CoPt3 [P4/mmm] by OFR2 -> E$_{f}$ -0.07 eV atom⁻¹
Ga$_{2}$Al$_{4}$P$_{3}$Sb$_{3}$ [P-4m2, No. 115], P-4m2 order with 44% unlike pairs by PET-MAD-S 1.6 (machine-learned potential) -> E$_{f}$ -0.38 eV atom⁻¹
Cu$_{6}$AgAuZn$_{4}$ [I4/mmm, No. 139] by hybrid DFT (HSE06) (remark: doubtful: it includes the strain energy of another functional's geometry) -> E$_{f}$ -0.08 eV atom⁻¹
Ba$_{2}$AgNiSb$_{2}$ [P-6m2, No. 187] by DFT-PBEsol -> E$_{f}$ -0.67 eV atom⁻¹
Fe$_{5}$Si [P-3m1, No. 164] by PET-OMat-S (machine-learned potential) -> E$_{f}$ -0.20 eV atom⁻¹
silver antimony sulfide [Pnma, No. 62] by LAK (remark: doubtful: it includes the strain energy of another functional's geometry) -> E$_{f}$ -0.29 eV atom⁻¹; vs experiment: AgSbS2 (phase not stated): formation enthalpy -103 kJ/mol (298 K, EMF)
MgTi$_{3}$N [Pm-3m, No. 221] by PET-OMat-S (machine-learned potential) -> E$_{f}$ -0.75 eV atom⁻¹
Pt$_{4}$NiAl$_{2}$Ru$_{3}$ [Amm2, No. 38] by DFT (r2SCAN) (remark: doubtful: it includes the strain energy of another functional's geometry) -> E$_{f}$ -0.35 eV atom⁻¹
TaIr8 [I4/mmm] by DFT (LDA) (remark: doubtful: it includes the strain energy of another functional's geometry) -> E$_{f}$ -0.24 eV atom⁻¹
Ba$_{2}$AlP$_{2}$ [Cmc2$_{1}$, No. 36] by DFT-PBEsol -> E$_{f}$ -0.89 eV atom⁻¹
Na$_{2}$AlGaSSe$_{3}$ [P1, No. 1] by hybrid DFT (HSE06) -> E$_{f}$ -1.12 eV atom⁻¹
Ti3Si [Cmcm] by hybrid DFT (HSE06) -> E$_{f}$ -0.50 eV atom⁻¹
Cu$_{2}$CdSiS$_{4}$ [Aem2, No. 39] by hybrid DFT (HSE06) (remark: doubtful: it includes the strain energy of another functional's geometry) -> E$_{f}$ -0.50 eV atom⁻¹
CuTi$_{2}$Te$_{4}$ [C2/m, No. 12] by N12 -> E$_{f}$ -0.55 eV atom⁻¹
CdCu$_{4}$S$_{5}$ [I-4, No. 82] by DFT (LDA) (remark: doubtful: it includes the strain energy of another functional's geometry) -> E$_{f}$ -0.29 eV atom⁻¹
LaPb [Pm-3m] by WC -> E$_{f}$ -0.56 eV atom⁻¹